Computed values

With HSE, we obtain for a Rh_Mg center in Mg₃CdTe₄ (P4̄3m, cubic) (an ordered alloy) a highest stable charge of 1 e and a lowest stable charge of -1 e.

With DD-RSH-CAM, we obtain for Nb on Ca's site in CaF2 (Fm-3m) a highest stable charge of 3 e and a lowest stable charge of -1 e.

With HSE, we obtain for Ag on Mo's site in 3R-MoS2 (R3m) a highest stable charge of 0.00 e.

Calculations on an As_O center in rutile tin dioxide with DD-RSH-CAM (remark: the carriers may be the host's own; a charge may not be stable; this method missed its lab check) yield a highest stable charge of 7 e.

With HSE, we obtain for an Y_C center in silicon carbodiimide nitride (Si₂CN₄) (Aea2, orthorhombic) (remark: a further charge may be stable; not checked against measurements) a highest stable charge of 3 e and a lowest stable charge of -1 e.

With HSE, we obtain for a Zr_Bi center in alpha-bismuth telluride (remark: a further charge may be stable; this method missed its lab check) a highest stable charge of 1 e and a lowest stable charge of 0.00 e.

With r2SCAN+rVV10 with HSE06 band edges, we obtain for a Nb_Pb center in rocksalt lead sulfide (remark: a further charge may be stable; this method missed its lab check) a highest stable charge of 3 e and a lowest stable charge of 0.00 e.

With HSE, we obtain for a Bi_Mo center in alpha-molybdenum ditelluride (remark: this method missed its lab check) a highest stable charge of 1 e and a lowest stable charge of -2 e.

With DD-RSH-CAM, we obtain for a Na_Ga center in Ga₃AlP₄ (P4̄3m, cubic) (an ordered alloy) (remark: a charge may not be stable; a further charge may be stable) a highest stable charge of 4 e.

Calculations on a Mn_Al center in In₃AlAs₄ (P4̄3m, cubic) (an ordered alloy) with DD-RSH-CAM (remark: a further charge may be stable; this method missed its lab check) yield a highest stable charge of 0.00 e and a lowest stable charge of -1 e.

Calculations on Pb on Al's site in Ga7AlAs8 (F-43m) (an ordered alloy) with r2SCAN with HSE06 band edges (remark: this method missed its lab check) yield a highest stable charge of 1 e and a lowest stable charge of 0.00 e.

Calculations on a W_Al center in InAl₃As₄ (P4̄3m, cubic) (an ordered alloy) with r2SCAN with HSE06 band edges (remark: a further charge may be stable; a charge may not be stable) yield a highest stable charge of 2 e.

Calculations on Sb on S's site in Ge4SeS3 (P-1) (an ordered alloy, on the 2i site with 3 Ge neighbours at a mean 2.44 Å) with HSE (remark: a charge may not be stable; a further charge may be stable; not checked against measurements) yield a highest stable charge of 1 e.

Calculations on interstitial Cu in Al2SbAs (P-4m2) (an ordered alloy) with HSE (remark: a lower state may be missing; this method missed its lab check) yield a highest stable charge of 1 e and a lowest stable charge of 0.00 e.

Calculations on Ge on Se's site in MgZn7Se8 (F-43m) (an ordered alloy, on the 16e site with 4 Zn neighbours at a mean 2.47 Å) with HSE (remark: a further charge may be stable) yield a highest stable charge of 4 e and a lowest stable charge of -2 e.

With DD-RSH-CAM, we obtain for Mn on As's site in alpha-As2Te3 (C2/m) (on the 4i site with 6 Te neighbours at a mean 2.88 Å) (remark: a further charge may be stable; this method missed its lab check) a highest stable charge of 0.00 e and a lowest stable charge of -1 e.